Calculated properties

Bi3InSe6 in Cmc2_1, orthorhombic, (100) facet, 11.5 Å thick layer by DFT-r2SCAN -> ionization potential 5.4 eV
Tl2ZnSiTe4 in I-42m, tetragonal, (100) facet, 4.2 Å thick layer by DFT-r2SCAN -> ionization potential 5.4 eV
TiFeH in Pmma, orthorhombic by PBEsol+DMFT -> largest screened d-shell local moment in the paramagnetic phase 0.315 μB, instantaneous d-shell moment (maximum over sites) 1.712 μB, quasiparticle mass enhancement 1.424
IrCu2Al9 in P4/mmm, tetragonal, Va_Ir⁰ center, simulation box of 48 atoms by r2SCAN-L -> DOS within ~0.4 eV of E_F 0.347 states/eV per atom
Ca3PdNi in P21/m, (010) surface, 8.3 Å film by optPBE-vdW -> DOS within ~0.2 eV of E_F 0.741 states/eV per atom
GaAl5N4P2 in Cm, monoclinic, S_P center (site 2 of 2), 1 out of 8 by DFT-HSE06 -> calculated maximum gap around the Fermi energy 1.160 eV, calculated HOMO-LUMO gap 0.000 eV
Sr2Ag4In3Al in P-4m2, tetragonal, Va_In⁰ center (4-fold site), 30-site supercell, all Δμ = 0 relative to the elemental phases by r2SCAN+SOC (remark: doubtful: it includes the strain energy of another functional's geometry) -> ΔE_f 1.2 eV
KNa2YCl6 in R3, Se substituting for Cl (site 1 of 2), 1 in 18 by DFT-HSE06 -> calculated maximum gap around the Fermi energy 3.257 eV, calculated HOMO-LUMO gap 1.805 eV, total spin magnetic moment of the cell 1 μB, maximum local spin moment 0.716 μB
TiAl3-type VPt3, (100) facet, 5.8 Å thick layer by vdW-DF-cx -> calculated band-gap energy 0.0 eV
Cd3PbSnSe2Te3 in C2 by DFT-HSE06 -> calculated band-gap energy 0.4 eV
ZrP2O6F2 in P-3m1, trigonal by r2SCAN+D3(BJ)-ATM (remark: doubtful) -> electron effective mass m* 1.14 m_e
BaIn2Ga2 in I4/mmm, tetragonal, (100) facet, 4.7 Å thick layer by DFT-PBEsol -> calculated band-gap energy 0.0 eV
L12 zirconium trialuminide, (111) facet, 11.8 Å thick layer by DFT (LDA) -> electron work function 4.6 eV [observed: ZrAl3 (phase not stated): work function 3.31 eV (1400 K, approximate)]
sodium copper trifluoride (NaCuF3) in Pnma, orthorhombic, (001) facet, 8.1 Å thick layer by SevenNet-0+D3(BJ) (machine-learned potential) (remark: doubtful: the cells may differ in a second way, such as a distortion that only some of them made, so their differences needn't come from the stated change) -> surface energy σ 0.5 J/m²
SnSTe in R3m, rhombohedral, Va_S⁰ center (site 2 of 2), simulation box of 24 atoms by DFT-HSE06 -> DOS within ~0.4 eV of E_F 0.183 states/eV per atom
CdBe2Se3 in Cc, monoclinic by DFT-HSE06 -> mass density 4.995 g/cm^3, ⟨d_NN⟩ 2.292 Å, a-axis length 6.670 Å, unit cell dimension b 11.67 Å, c 6.602 Å, angle between the a and c axes of the conventional cell 108.1 °
Sc4PAsSb2 in P2/m by DFT-r2SCAN -> a-axis length 6.843 Å, unit cell dimension b 3.953 Å, c 6.994 Å
lanthanum chromate(V) (LaCrO4) in P2_1/c, monoclinic, Cl_O center (site 1 of 4), 1 out of 16 by DFT-r2SCAN -> total spin magnetic moment of the cell 5 μB, maximum local spin moment 1.552 μB
CaHgBr2 in R-3m, rhombohedral, (11-20) facet, 6.2 Å thick layer by MS-PBEl -> electron affinity 1.8 eV
Ag2CuAl4 in Imm2, orthorhombic by DFT-HSE06 -> calculated band-gap energy 0.0 eV
YCuIn in P31m, trigonal, Au_Cu center (next to 3 In and 6 Y), 1 out of 9 by DFT-PBEsol -> DOS within ~0.4 eV of E_F 0.458 states/eV per atom
Y2Nb16C9 in C2/m, close pair by DFT-HSE06 -> DOS within ~0.4 eV of E_F 0.384 states/eV per atom
PtTe in R-3m, rhombohedral by HSE06+D3(BJ) -> DOS within ~0.4 eV of E_F 0.374 states/eV per atom
MgInAsSe in R3m by DFT-PBEsol -> V/N 27 Å3/atom